r²SCAN+U predicts that orthorhombic ZnFe(O₂)F₅ (Imma) has a total magnetic moment per atom of 0.22 Bohr magnetons per atom. r²SCAN+rVV10 predicts that monoclinic Rb₂LiNpCl₆ (C2/m) has a total magnetic moment per atom of 0.40 Bohr magnetons per atom. DFT-r2SCAN gives trigonal LaGaIrO₆ (P-31c) a total magnetic moment per atom of 0.00 Bohr magnetons per atom. DFT-r2SCAN gives ZnPtIrO6 (P-31c) a total magnetic moment per atom of 0.00 Bohr magnetons per atom. DFT-r2SCAN gives Sc4RuAg (P4/mmm) a total magnetic moment per atom of 0.39 Bohr magnetons per atom. r²SCAN+rVV10 predicts that orthorhombic La₆BiAs₄ (Cmcm) has a total magnetic moment per atom of 0.00 Bohr magnetons per atom. DFT-r2SCAN gives monoclinic Sr₃Ca₂Au₂ (C2/m) a total magnetic moment per atom of 0.05 Bohr magnetons per atom. r²SCAN+rVV10 gives rhombohedral Sr₄S₃ (R-3m) a total magnetic moment per atom of 0.01 Bohr magnetons per atom. DFT-r2SCAN gives orthorhombic Ca₂LaAg (Cmcm) a total magnetic moment per atom of 0.00 Bohr magnetons per atom. r²SCAN+D3 predicts that hcp Tm (P6₃/mmc) (remark: 4f moments left out) has a total magnetic moment per atom of 0.59 Bohr magnetons per atom. When Tm (P63/mmc) is measured, the saturation moment per atom is 7.14 μB (extrapolated to 0 K). r²SCAN+U+rVV10 predicts that Ti3AtCl7 (P1) has a total magnetic moment per atom of 0.00 Bohr magnetons per atom. r²SCAN+rVV10 predicts that monoclinic Y₄CTe₂ (C2/m) has a total magnetic moment per atom of 0.00 Bohr magnetons per atom. DFT-r2SCAN predicts that monoclinic Rb₂TlNp₂O₇ (C2) has a total magnetic moment per atom of 0.00 Bohr magnetons per atom. DFT-r2SCAN gives cubic Ba₁₂Au₆Al (Im-3) a total magnetic moment per atom of 0.02 Bohr magnetons per atom. r²SCAN+U+rVV10 predicts that triclinic KBaFe₂Br₈ (P1) has a total magnetic moment per atom of 0.00 Bohr magnetons per atom. r²SCAN+U+rVV10 gives triclinic LiMoCl₆ (P1) a total magnetic moment per atom of 0.12 Bohr magnetons per atom.